compound; system; method; remark; result
reaction cyclo[C(CH2CH3)CH2CHCHCHCH]* → PhEt* + H* on Ru(0001); PhEt: ethylbenzene; rev-vdW-DF2; not checked against measurements; reaction energy relative to isolated adsorbed species, without coadsorbate interactions -0.67 eV
the reaction CH2CHCCH* → CHCHCCH* + H* on Cu(111); -; r²SCAN+rVV10//rev-vdW-DF2; not checked against measurements; reaction energy relative to isolated adsorbed species, without coadsorbate interactions 0.33 eV
reaction W(cyclo[CCHCHCHCHCH])(C6H6)* → W(C6H6)* + cyclo[CCHCHCHCHCH]* on Si-terminated tetragonal WSi2(112); -; rev-vdW-DF2; this method puts whole depositions too far uphill; reaction energy relative to isolated adsorbed species, without coadsorbate interactions -1.75 eV
reaction P2* → 2 P* on Si-terminated MnP-type RhSi(011) (axes b < a < c); -; r²SCAN+rVV10//rev-vdW-DF2; not checked against measurements; reaction energy relative to isolated adsorbed species, without coadsorbate interactions -0.36 eV
CHNH2* → CNH2* + H* on the Si-terminated TaSi2(10-12) surface; -; RPBE//rev-vdW-DF2; "not checked against measurements; the surface itself rearranges"; reaction energy relative to isolated adsorbed species, without coadsorbate interactions 0.06 eV
Mo(c-CCHCHCHCH)* → Mo* + c-CCHCHCHCH* on Mo(111); -; optB88-vdW//rev-vdW-DF2; this method puts whole depositions too far uphill; reaction energy relative to isolated adsorbed species, without coadsorbate interactions 0.18 eV
surface reaction CH2NH2_ads → CH2_ads + NH2_ads at the N/Ti-terminated (100) surface of TiN; -; optB88-vdW//rev-vdW-DF2; not checked against measurements; reaction energy relative to isolated adsorbed species, without coadsorbate interactions 0.73 eV
*C2H5 + *O → *CH3CH + *OH on Ir(111); -; rev-vdW-DF2; not checked against measurements; reaction energy relative to isolated adsorbed species, without coadsorbate interactions 0.10 eV
surface reaction CHCHCH_ads → C2H2_ads + CH_ads at the Al/Ir-terminated (110) surface of IrAl; -; RPBE//rev-vdW-DF2; not checked against measurements; reaction energy relative to isolated adsorbed species, without coadsorbate interactions 0.33 eV
reaction WCp2* → W(cyclo[CCHCHCHCH])(Cp)* + H* on W(110); -; r²SCAN+rVV10//rev-vdW-DF2; this method puts whole depositions too far uphill; reaction energy relative to isolated adsorbed species, without coadsorbate interactions -0.80 eV
Si(100)-(2×1), with one H on each dimer atom; "etch step (*Ge)2(*SiH)SiH + H2O2(g) → (*Ge)2SiH(OH) + *SiH(OH) (H2O2 breaking the Si-Si dimer bond; Ge in place of two of the site's Si neighbours), 1.18 nm² cell"; r²SCAN+rVV10; "not checked against measurements; other bonds change too"; E(product) − E(separated reactants) -5.09 eV
the reaction PO* → O* + P* on Rh(211); -; RPBE//rev-vdW-DF2; not checked against measurements; reaction energy relative to isolated adsorbed species, without coadsorbate interactions -0.10 eV
decomposition of adsorbed CH3N(C)CH2CNC to adsorbed CH3N(C)CH2C and adsorbed CN on the Ni(111) surface; -; r²SCAN+rVV10//rev-vdW-DF2; not checked against measurements; reaction energy relative to isolated adsorbed species, without coadsorbate interactions -0.54 eV
elementary step *Al(N(CH3)2)2Cl → *Al(N(CH3)2)Cl + *N(CH3)2 over the Al–Rh-terminated RhAl (110) facet; -; RPBE//rev-vdW-DF2; this method puts whole depositions too far uphill; reaction energy relative to isolated adsorbed species, without coadsorbate interactions 0.14 eV
amorphous Ta2O5 with 4.7 OH per nm²; reaction O-H* + RuO4 → O-RuO3(OH)*, 1.27 nm² cell; rev-vdW-DF2//r²SCAN+rVV10; "not checked against measurements; one patch of a glass that a learned potential made; the slab has a lower form"; ΔEr for forming the adsorbed products from the non-interacting reactants 0.50 eV
(110) RuAl with 4.0 Br nm⁻² on its terrace; etch step *AlBr2 + *Br → AlBr3(g) (the Al is an adatom, and takes Br from the terrace), cell area 1.00 nm²; r²SCAN+rVV10; "not checked against measurements; r2SCAN+rVV10's magnetism here may be an artefact"; "reaction energy including product desorption 2.90 eV; reaction energy with the product kept adsorbed in its lowest-energy geometry found -0.01 eV; desorption energy of the gaseous product from its lowest adsorbed form found 2.91 eV"
chlorine-terminated Si(001)-2×1 surface, in-plane strain +3.0% (positive = tensile); "reaction C (second layer) + Si (top layer) → C (top layer) + Si (second layer) (direct exchange between the top two layers; the two bonded atoms swap places directly, with no adatom or vacancy to help), surface supercell of 2.51 nm²"; HSE06-D3(BJ)//r²SCAN+rVV10; not checked against measurements; E_rxn 1.15 eV
hydroxylated wurtzite ZnO(0001), with 5.6 bridging OH per nm²; reaction MoO2Cl2 → MoO2Cl* + Cl*, 1.08 nm² cell; r²SCAN+rVV10; "not checked against measurements; other bonds change too; the polar slab has an unscreened field"; ΔEr for forming the adsorbed products from the non-interacting reactants -3.61 eV
amorphous Al2O3 surface with an OH density of 7.2 nm⁻²; "reaction O-H* + MoO2Cl2 → O-MoO2Cl* + HCl at a full inhibitor layer of butyltrihydroxysilane (bound by Si(nBu)(OH)3 + OH* → SiC4H11O3* + H2O; 3.6 per nm²), supercell area of 1.11 nm²"; ωB97M-V//r²SCAN+rVV10; "not checked against measurements; one patch of a glass that a learned potential made; the separated products may be too high; the slab has a lower form"; reaction energy to the fully separated products, referenced to the separated reactants -0.13 eV
(2×1) Si0.5Ge0.5(100) with one hydrogen atom chemisorbed on each atom of the surface dimers; etch step (*Ge)(*GeH)(*Si)SiH + H(g) → (*Ge)(*GeH)SiH2 + *Si• (H• breaking the Si-Si back bond), at a site with one Si that starts bonded to H at 1.49, Si at 2.36, Ge at 2.40 and Ge at 2.45 Å, whose 2.36 Å bond breaks, 1.22 nm² cell; RPBE//r²SCAN+rVV10; "not checked against measurements; one random arrangement of the alloy"; E(product) − E(separated reactants) -0.91 eV
Na2Si2O5 in the amorphous state; reaction Si-O + H2O → Si-OH + H-O of one molecule with one Si-O bond, attack on the Si of one SiO4 unit, at a 1.67 Å bond selected for a low-lying product, leaving O shared by 2 Si and 1 Na at 92° and 150° to that bond; PBE0-D3(BJ) on r²SCAN+rVV10 geometries; "the same calculation in r2SCAN+rVV10 missed its lab check on reaction energies; a learned potential made the glass; other bonds change too; the search is unsure in glasses with a metal"; product-state energy with the free molecule plus empty glass as the zero of energy (negative = more stable) -1.34 eV
SiF3N(CH3)2* → N(CH3)2* + SiF3* on Si-terminated PtSi(011) (b < a < c); -; RPBE//rev-vdW-DF2; not checked against measurements; reaction energy relative to isolated adsorbed species, without coadsorbate interactions -1.14 eV
elementary step *CH3NCH2 → *CH3NCH + *H on the Ni/Si-terminated (010) facet of NiSi in the cell setting with b < a < c; -; rev-vdW-DF2; not checked against measurements; reaction energy relative to isolated adsorbed species, without coadsorbate interactions 0.23 eV
the reaction CN* → C* + N* on Al-terminated Al3Ti(110); -; r²SCAN+rVV10//rev-vdW-DF2; not checked against measurements; reaction energy relative to isolated adsorbed species, without coadsorbate interactions -0.45 eV
hydroxylated monoclinic ZrO2 (-111) surface with a bridging OH density of 4.5 nm⁻²; reaction O-H* + HfCp2Cl2 → O-Hf(C5H5)Cl2* + CpH (HfCp2Cl2 = dichlorobis(cyclopentadienyl)hafnium), supercell area of 1.33 nm²; rev-vdW-DF2//r²SCAN+rVV10; "not checked against measurements; other bonds change too"; reaction energy to the fully separated products, referenced to the separated reactants -1.52 eV
reaction Ta((CH3)3CN)* → Ta(CH3C(CH2)(CH3)N)* + H* on Al-terminated Al3Ta(110); -; r²SCAN+rVV10//rev-vdW-DF2; this method puts whole depositions too far uphill; reaction energy relative to isolated adsorbed species, without coadsorbate interactions 0.68 eV
p-OSG (SiCOH) with 2 CH3 per 3 Si (cell composition Si27C18O45H54); reaction Si-CH3 + NH3 → Si-NH2 + CH4 of one molecule with one Si-CH3 bond, at one 1.84 Å bond picked for a low transition state and for a low product, with the attacked Si bonded to 3 O and 1 C, and the leaving C to 3 H and 1 Si at angles of 111°, 111° and 111° to the bond; r²SCAN on r²SCAN+rVV10 geometries; "the same calculation in r2SCAN+rVV10 missed its lab check on reaction energies; the glass is a bond-switching model"; reaction energy ΔE (from the isolated molecule and bare glass, byproduct released as gas, negative if favorable) -0.81 eV
reaction Sc(CH3NC(CH3)NCH2)* → Sc* + CH3NC(CH3)NCH2* on Sc/Si-terminated ScSi(010) (axes c < a < b); -; r²SCAN+rVV10//rev-vdW-DF2; "this method puts whole depositions too far uphill; the program warned about an electronic state"; reaction energy relative to isolated adsorbed species, without coadsorbate interactions 1.50 eV
a-SiOCN containing 11 at.% H (Si40O40N18C10H14 cell); reaction Si-N + HCl → Si-Cl + H-N of one molecule with one Si-N bond, at one Si–N bond (1.69 Å) chosen for its low-lying transition state, where the attacked Si has 2 O and 2 N neighbors and the leaving N has 1 H and 2 Si, at 117° and 135° to the bond; PBE0-D3(BJ) on r²SCAN+rVV10 geometries; "the same calculation in r2SCAN+rVV10 missed its lab check on reaction energies; the glass is a bond-switching model; the attacked bond doesn't fully break"; product-state energy with the free molecule plus empty glass as the zero of energy (negative = more stable) -0.53 eV
hydrogenated amorphous silicon carbonitride (SiCN:H) with 39% H (modelled as Si36N22C28H54); reaction Si-CH3 + HF → Si-F + CH4 of one molecule with one Si-CH3 bond, at one 1.86 Å bond picked as typical, with the attacked Si bonded to 3 N and 1 C, and the leaving C to 3 H and 1 Si at angles of 109°, 112° and 113° to the bond; rev-vdW-DF2 on r²SCAN+rVV10 geometries; "the same calculation in r2SCAN+rVV10 missed its lab check on reaction energies; the glass is a bond-switching model"; reaction energy ΔE (from the isolated molecule and bare glass, byproduct released as gas, negative if favorable) -1.52 eV
clean amorphous InGaZnO4 surface; "etch step *Zn + *OH + HF(g) → *Zn-F + H2O(g) (HF turning OH into H2O, with its F going to Zn; once the site has reacted with 1 HF), cell area 1.16 nm²"; rev-vdW-DF2//r²SCAN+rVV10; "not checked against measurements; one patch of a glass that a learned potential made; other bonds change too"; "energy of the separated products relative to the separated reactants 0.44 eV; energy of the adsorbed product state with respect to the separated reactants -1.01 eV; E_des(product) 1.45 eV"
SiCl2OH* → SiCl2* + OH* on Ru/Si-terminated RuSi(110) with the CsCl structure; -; RPBE//rev-vdW-DF2; not checked against measurements; reaction energy relative to isolated adsorbed species, without coadsorbate interactions 0.65 eV